DFT results

crystal  space group  system  functional  remark  average distance between the defect C atom and 3 neighboring N atoms [Å]
β-silicon nitride  P63/m  pair made of a substitutional Ge impurity at the Si site and a substitutional C impurity at the Si site, q = -2, point group C1  PBEsol at r2SCAN's lattice  further local modes may be missing  1.477
hexagonal boron nitride  -  substitutional C impurity at the B site, at the measured lattice, charge +1, D3h symmetry  PBEsol  -  1.372